NbWO4 (niobium tungsten oxide) [I-4m2, No. 119]
functional: r²SCAN
cell parameter a: 3.986 Å
unit-cell edge length c: 8.518 Å
density: 8.360 g cm⁻³
average nearest-neighbour interatomic distance: 1.993 Å
distance from niobium to the closest atom in its first coordination shell: 1.993 Å
longest Nb bond length in the first coordination shell: 2.148 Å

Sr2Ca2Mn2O7 [P21/c]
functional: PBE+U
cell parameter a: 6.707 Å
unit cell dimension b: 5.584 Å
unit-cell edge length c: 10.62 Å
lattice parameter β (conventional cell): 113.1 deg